First-principles data

## amorphous InGaZnO4 (cooled at 270 K/ps), Zn atom (neighbours O at 1.96, 1.99, 2.01 and 2.03 Å; H at 1.79 Å; nearest metal Ga at 3.06 Å; 1.79 Å from the defect) at interstitial H (charge 0; as H on metal; nearest metals Zn at 1.8 Å, Ga at 2.3 Å, Zn at 2.4 Å, Ga at 2.5 Å and Ga at 3.3 Å)
LAK on r²SCAN geometries results
remark: a learned potential made the glass; the structure isn't a minimum in HSE06; this form is never the stable one in HSE06
net s spin on the atom (in its PAW sphere): -0.003 electrons
net p spin on the atom (in its PAW sphere): 0.006 electrons
net d spin on the atom (in its PAW sphere): 0.058 electrons